Calculated properties

Q: What does r2SCAN give for an In atom (bonded to 4 O at 2.03 to 2.18 Å) in amorphous phase of InGaZnO4 (3 K/ps quench) (undefected host, quenched structure no. 5) (remark: such values missed their lab check, which had only other elements; a learned potential made the glass)?
A: The ¹¹⁵In C_Q is -273 MHz and the quadrupolar asymmetry parameter η_Q is 0.70.